Calculated properties

Compound	Symmetry	Theory	CBM effective mass [m₀]
C8H8Cl4N4Zn	Cmcm	r²SCAN+rVV10	2.90